Calculated properties

r²SCAN+U predicts that Ca2FeSbO6 [R3] has a calculated density of 4.98 g/cm^3.
HSE06 predicts that BeNaN [Pnma, no. 62] has a calculated smallest direct band-gap energy E_g,dir of 3.02 eV.